Computed values

crystal & symmetry & theory & result \\
\hline
TaNb$_2$MoS$_8$ & P$\bar{6}$m2 & vdW-DF-cx & density of states within about 0.4 eV of the Fermi level 0.537 states/eV per atom \\
MnFePtNi$_5$ & P4/mmm & PBEsol & energy of formation -0.12 eV per atom \\